BiSbIn2O6 (R3) / HSE12s (remark: doubtful: it includes the strain energy of another functional's geometry) / mixing energy relative to BiInO$_3$ and SbInO$_3$ in the R3c structure 13.58 meV atom⁻¹